{"formula": "Al2GaInSb4", "sg": "P1", "case": "Cm chemical order, 54% hetero-pairs", "xc": "PET-OMat-S (machine-learned potential)", "relative energy taking the Cm atomic ordering with 46% unlike-species pairs as zero [meV/atom]": 0.716}